Simulation summary

[r²SCAN] trigonal Sc2YS3 (space group #164): unit-cell parameter a = 3.758 Å, c-axis lattice parameter = 9.223 Å, D_calc = 4.048 g/cm³, ⟨d_NN⟩ = 2.637 Å, minimum interatomic distance = 2.615 Å
[r²SCAN] orthorhombic VBaN3 (space group #63), (100) face, 6.4 Å thick film: magnetic moment = 0.15 μ_B/atom
[r²SCAN] monoclinic Nb4TaSe2S2 (space group #12), neutral S_i center, supercell size: 27 atoms, reference: pure elements: formation energy = 2.99 eV
[HSE] orthorhombic NiCu2GeS4 (space group #42) (remark: doubtful): magnetic moment = 0.25 μ_B/atom